Simulation summary

According to harmonic transition-state theory on rev-vdW-DF2, the reaction MoO2(acac)2* → MoO2(acac)* + acac* on Mo(110) precovered with 9.1 NH per nm² (1.75 nm² cell, acac: acetylacetonate) (remark: this method missed its lab check on clean surfaces' barriers; the layer has a lower arrangement that the search missed; the barrier may be too high, as the path starts above the reactants' lowest state; the layer rearranges into a higher form than its reference, and a lower one may exist; any barrier to entering the layer is left out; only an estimate, as no saddle converged; may be too fast, as any rise to the separated fragments isn't counted) has a log10 γ (reaction probability per gas-phase collision with the surface, no blocking by the layer, 300 °C) of 0.0.
At the harmonic transition-state theory on r2SCAN+rVV10//rev-vdW-DF2 level, Ir(CH₂CHCH₂)(CO)₃* → Ir(CO)₃* + CH₂CHCH₂* on Ir(111) with 3.1 CH₂CHCH₂/nm² preadsorbed (1.61 nm² cell) (remark: the same calculation in rev-vdW-DF2 missed its lab check on clean surfaces' barriers; the barrier may be far too high, as the path may not begin at the reactant's lowest pose; may be too fast, as any rise to the separated fragments isn't counted) shows a log10 γ (reaction probability per gas-phase collision with the surface, no blocking by the layer, 300 °C) of 0.0.
At the harmonic transition-state theory on rev-vdW-DF2 level, the reaction Ru(Me-amd)2(CO)2* → Ru(Me-amd)2(CO)* + CO* on Ru(10-15) precovered with 11.8 H per nm² (1.69 nm² cell, Me-amd: N,N'-dimethylacetamidinate) (remark: this method missed its lab check on clean surfaces' barriers; any barrier to entering the layer is left out; DFT didn't follow the whole path; may be too fast, as any rise to the separated fragments isn't counted) shows a log10 γ (reaction probability per gas-phase collision with the surface, no blocking by the layer, 300 °C) of 0.0.